Task: estimate the r²SCAN result for S_Si at the NiSi2(111)/3C-SiC(111) coincidence interface with Si termination on both sides (one solute atom per 1.13 nm², with SiC strained 2.9% and 2.9% to fit a 9:13 surface-cell match at 13.9° rotation) (remark: not checked against measurements; an idealized interface, with no sites tried inside the SiC; the conductor would break within itself first; includes a transfer of charge that parted faces wouldn't have).
Answer: energy change on moving a substitutional solute atom from bulk NiSi2 to the SiC fracture surface -3.06 eV

Task: estimate the r2SCAN ΔSCF on r2SCAN+rVV10 geometries result for a surface Al atom (bonded to 6 Ni and 4 Al, and to F of the adsorbate; 0.1 Å above the adsorbate-free surface's top heavy atom) beside reacted WF6 (split into F5W (on Al and Ni) and F (on Al)) on clean NiAl(110) surface (areal coverage of 1.08 per square nanometer) (remark: its lab check passed, but had no case like this; other products may be lower).
Answer: XPS chemical shift of Al 2p3/2 from the substrate component 0.42 eV, Al 2p3/2 initial-state shift vs. the substrate line 0.51 eV and final-state contribution to the Al 2p3/2 core-level shift relative to the substrate peak -0.09 eV

Q: What does transition-state theory on rev-vdW-DF2//r2SCAN+rVV10 give for the reaction Hf(NMe2)4 → Hf(NMe2)3* + NMe2* (Hf(NMe2)4 = tetrakis(dimethylamido)hafnium) at a full inhibitor layer of aniline (bound by aniline → C6H6N* + ½ H2; 2.0 per nm²), less one molecule per cell, on bare Co(0001) (1.47 nm² cell, gas at 10 Pa) (remark: not checked against measurements; from a constrained structure, not a true saddle; the top may be a constrained point on the way into the layer; with estimated vibrations)?
A: The kB T² d ln k/dT for the reaction from the adsorbed state at 250 °C is 0.13 eV, the common logarithm of the forward reaction rate coefficient (per second, from the adsorbed state) at 250 °C is 10.8, the log kb (base 10, backward reaction, s⁻¹) at 250 °C is 8.7 and the log10(r_fwd / s⁻¹) per site at 250 °C, reverse reaction neglected is 3.9.

Q: What does HSE06 give for Pd interstitial inside the layer of free-standing monolayer 2H-WSe2 (remark: the same atoms are lower as another defect; such sites, shapes and spins missed their lab check)?
A: The μ_spin, net, at charge -2 is 0.0 Bohr magnetons, the d(Pd–Se) to the nearest neighbour at q = -2 is 2.31 Å and the net Bader charge of Pd in the -2 charge state is -0.35 e.